| Crystal | Space group | System | Method | Remark | Directionally averaged hole effective mass (harmonic mean) [m_e] |
|---|---|---|---|---|---|
| CaCdI₄ | C2/m | 2D form, thickness 1 layer | r2SCAN+D3(BJ) | doubtful | 0.863 |